Calculated properties

1. Nb2Au3 [No. 139]: r²SCAN formation energy from the elements -0.1 eV atom⁻¹
2. TlCrSnCl6 [P312]: r2SCAN+U+rVV10 formation energy from the elements -1.2 eV atom⁻¹
3. Cs5Nb2S4Br9 [No. 71]: r2SCAN+rVV10 rate of change of the band gap with pressure -86.0 meV/GPa, calculated band-gap deformation potential dE_g/d ln V 1.36 eV, calculated volume deformation potential of the minimum direct band gap 1.36 eV, modulus of hydrostatic compression 15.8 GPa
4. MnNb3S6 [No. 182]: HSE06 calculated bandgap 0.0 eV [observed: band gap 0 eV (metallic, no gap)]
5. C6H11NO2 [No. 2]: HSE06 calculated bandgap 6.6 eV
6. ScMgAu2Al2 [No. 164]: r²SCAN wavelength at the reflectance minimum 510 nm, reflectance at the dip 47 %
7. Ca3Pt7B2 [No. 166]: r²SCAN ρλ along the worst axis 40.1 ×10⁻¹⁶ Ω m²
8. SrMgZn [No. 129]: r²SCAN unscreened plasma frequency 4.94 eV, RMS Fermi velocity 6.54 ×10⁵ m/s, figure of merit ρ0λ 13.8 ×10⁻¹⁶ Ω m², minimum plasma frequency 2.69 eV, largest principal plasma frequency 5.74 eV, resistivity scaling figure of merit ρλ for the best axis 10.2 ×10⁻¹⁶ Ω m²
9. PdCuSn2 [No. 11]: r²SCAN calculated SOC-corrected band gap 0.00 eV
10. LaZr2Co9 [R-3m]: r²SCAN μ0M 0.80 T, DOS spin polarization at EF -39 %
11. BaSb2Xe5F22 [Fmmm]: r²SCAN electron effective mass 1.60 m_e
12. ordered Ga0.5Al0.5S [No. 15]: r2SCAN+rVV10 shifted to the HSE06 gap calculated absorption threshold measured from the band-gap energy 0.67 eV, photon energy at which the direct absorption coefficient reaches 10 μm⁻¹ 3.52 eV, linear absorption coefficient (direct transitions, 589 nm) 0.00 per μm, maximum theoretical PV efficiency for a 0.5-micrometer-thick absorber (direct absorption only) 6.3 %